Computed values

We ran r2SCAN on NbNi6Te2 (I4mm) and found that its share of sunlight that a flat surface absorbs is 41 %, its plasmonic quality −ε1/ε2 at 350 nm is 0.27, its reflectance at 350 nm is 54 %, its transmittance of daylight through a film 10 nm thick is 20 %, its contrast of the reflectance between polarisations at 350 nm is 6 points and its ratio of the second-greatest to the greatest of the three principal plasma energies is 1.
We ran r2SCAN on GeSb (germanium antimonide) (Fm-3m) and found that its share of sunlight that a flat surface absorbs is 9 %, its plasmonic quality −ε1/ε2 at 633 nm is 3.13, its reflectance at 633 nm is 91 % and its transmittance of daylight through a film 10 nm thick is 15 %.
We ran r2SCAN on RaBaCu4As4 (P4/mmm) and found that its share of sunlight that a flat surface absorbs is 52 %, its plasmonic quality −ε1/ε2 at 555 nm is 0.00, its reflectance at 555 nm is 36 %, its transmittance of daylight through a film 10 nm thick is 58 % and its contrast of the reflectance between polarisations at 555 nm is 44 points.
We ran r2SCAN on Sn12As2P7 (P3m1) and found that its share of sunlight that a flat surface absorbs is 28 %, its plasmonic quality −ε1/ε2 at 633 nm is 0.31, its reflectance at 633 nm is 69 %, its transmittance of daylight through a film 10 nm thick is 11 %, its contrast of the reflectance between polarisations at 633 nm is 1 points and its ratio of the second-greatest to the greatest of the three principal plasma energies is 0.97.
When RuIrBe2 (Fm-3m) is calculated with r2SCAN, the share of sunlight that a flat surface absorbs is 14 %, the plasmonic quality −ε1/ε2 at 633 nm is 5.14, the reflectance at 633 nm is 93 %, the transmittance of daylight through a film 10 nm thick is 46 %, the contrast of the reflectance between polarisations at 633 nm is 0 points and the ratio of the second-greatest to the greatest of the three principal plasma energies is 1.
We ran r2SCAN on CaMgHg (Pnma) and found that its share of sunlight that a flat surface absorbs is 28 %, its plasmonic quality −ε1/ε2 at 350 nm is 1.10, its reflectance at 350 nm is 59 %, its transmittance of daylight through a film 10 nm thick is 32 %, its contrast of the reflectance between polarisations at 350 nm is 19 points and its ratio of the second-greatest to the greatest of the three principal plasma energies is 0.82.
When CrB-type scandium monosilicide (Cmcm) is calculated with r2SCAN, the share of sunlight that a flat surface absorbs is 50 %, the plasmonic quality −ε1/ε2 at 633 nm is 0.00, the reflectance at 633 nm is 41 %, the transmittance of daylight through a film 10 nm thick is 31 %, the contrast of the reflectance between polarisations at 633 nm is 7 points and the mean ε2 of the transitions between bands from 800 to 2500 nm is 19.2.
When LiNiAs (Pnma) is calculated with r2SCAN, the share of sunlight that a flat surface absorbs is 40 %, the plasmonic quality −ε1/ε2 at 633 nm is 0.51, the reflectance at 633 nm is 56 %, the transmittance of daylight through a film 10 nm thick is 40 %, the contrast of the reflectance between polarisations at 633 nm is 21 points and the mean ε2 of the transitions between bands from 800 to 2500 nm is 32.5.
We ran r2SCAN on TaS2 (R3m) and found that its share of sunlight that a flat surface absorbs is 61 %, its plasmonic quality −ε1/ε2 at 1550 nm is 4.29, its reflectance at 1550 nm is 71 %, its contrast of the reflectance between polarisations at 1550 nm is 68 points and its ratio of the second-greatest to the greatest of the three principal plasma energies is 1.
We ran r2SCAN on Li2AlGe3 (P-4m2) and found that its share of sunlight that a flat surface absorbs is 52 %, its plasmonic quality −ε1/ε2 at 250 nm is 0.89, its reflectance at 250 nm is 64 %, its transmittance of daylight through a film 10 nm thick is 24 %, its contrast of the reflectance between polarisations at 250 nm is 1 points and its ratio of the second-greatest to the greatest of the three principal plasma energies is 1.
When MgHgCd (I4mm) is calculated with r2SCAN, the share of sunlight that a flat surface absorbs is 12 %, the plasmonic quality −ε1/ε2 at 300 nm is 3.44, the reflectance at 300 nm is 83 %, the transmittance of daylight through a film 10 nm thick is 21 %, the contrast of the reflectance between polarisations at 300 nm is 2 points and the ratio of the second-greatest to the greatest of the three principal plasma energies is 1.
We ran r2SCAN on CaMgPd2 (Fm-3m) and found that its share of sunlight that a flat surface absorbs is 25 %, its plasmonic quality −ε1/ε2 at 633 nm is 0.97, its reflectance at 633 nm is 65 %, its transmittance of daylight through a film 10 nm thick is 47 %, its contrast of the reflectance between polarisations at 633 nm is 0 points and its mean ε2 of the transitions between bands from 800 to 2500 nm is 14.3.
When Mg2Ga (Pnma) is calculated with r2SCAN, the share of sunlight that a flat surface absorbs is 24 %, the plasmonic quality −ε1/ε2 at 250 nm is 3.27, the reflectance at 250 nm is 82 %, the transmittance of daylight through a film 10 nm thick is 12 % and the contrast of the reflectance between polarisations at 250 nm is 2 points.
When Nb4C3 (Pm-3m) is calculated with r2SCAN, the share of sunlight that a flat surface absorbs is 43 %, the plasmonic quality −ε1/ε2 at 633 nm is 0.00, the reflectance at 633 nm is 47 %, the contrast of the reflectance between polarisations at 633 nm is 0 points and the ratio of the second-greatest to the greatest of the three principal plasma energies is 1.
When B2 LuIr (Pm-3m) is calculated with r2SCAN, the share of sunlight that a flat surface absorbs is 34 %, the plasmonic quality −ε1/ε2 at 633 nm is 1.10, the reflectance at 633 nm is 71 %, the transmittance of daylight through a film 10 nm thick is 46 %, the contrast of the reflectance between polarisations at 633 nm is 0 points and the ratio of the second-greatest to the greatest of the three principal plasma energies is 1.
We ran r2SCAN on Mg3Sn (P6_3/mmc) and found that its share of sunlight that a flat surface absorbs is 24 %, its plasmonic quality −ε1/ε2 at 300 nm is 2.69, its reflectance at 300 nm is 81 % and its transmittance of daylight through a film 10 nm thick is 13 %.
We ran r2SCAN on In3NbMo2S6 (P-62m) and found that its share of sunlight that a flat surface absorbs is 51 %, its plasmonic quality −ε1/ε2 at 633 nm is 0.00, its reflectance at 633 nm is 31 % and its transmittance of daylight through a film 10 nm thick is 39 %.
We ran r2SCAN on Na2CaPt (Cmcm) and found that its share of sunlight that a flat surface absorbs is 37 %, its plasmonic quality −ε1/ε2 at 633 nm is 0.92, its reflectance at 633 nm is 60 %, its transmittance of daylight through a film 10 nm thick is 55 %, its contrast of the reflectance between polarisations at 633 nm is 26 points and its ratio of the second-greatest to the greatest of the three principal plasma energies is 0.78.
We ran r2SCAN on Ca2Tl5Sb (P4/mmm) and found that its share of sunlight that a flat surface absorbs is 21 %, its plasmonic quality −ε1/ε2 at 532 nm is 1.33, its reflectance at 532 nm is 74 %, its transmittance of daylight through a film 10 nm thick is 27 %, its contrast of the reflectance between polarisations at 532 nm is 7 points and its ratio of the second-greatest to the greatest of the three principal plasma energies is 0.96.
We ran r2SCAN on SrMg8Pt (P4/m) and found that its share of sunlight that a flat surface absorbs is 22 %, its plasmonic quality −ε1/ε2 at 633 nm is 1.52, its reflectance at 633 nm is 77 % and its transmittance of daylight through a film 10 nm thick is 35 %.
When VNiSb (F-43m) is calculated with r2SCAN, the share of sunlight that a flat surface absorbs is 55 %, the plasmonic quality −ε1/ε2 at 555 nm is 0.00, the reflectance at 555 nm is 42 %, the transmittance of daylight through a film 10 nm thick is 26 % and the contrast of the reflectance between polarisations at 555 nm is 0 points.
When Sc4Pt3 (P4/mmm) is calculated with r2SCAN, the share of sunlight that a flat surface absorbs is 39 %, the plasmonic quality −ε1/ε2 at 633 nm is 1.02, the reflectance at 633 nm is 67 % and the transmittance of daylight through a film 10 nm thick is 49 %.
When LuIr3B2 (P6/mmm) is calculated with r2SCAN, the share of sunlight that a flat surface absorbs is 44 %, the plasmonic quality −ε1/ε2 at 633 nm is 0.00, the reflectance at 633 nm is 54 %, the transmittance of daylight through a film 10 nm thick is 24 %, the contrast of the reflectance between polarisations at 633 nm is 21 points and the mean ε2 of the transitions between bands from 800 to 2500 nm is 30.6.
When ullmannite-type PdSbS is calculated with r2SCAN, the share of sunlight that a flat surface absorbs is 51 % and the transmittance of daylight through a film 200 nm thick is 0.0 %.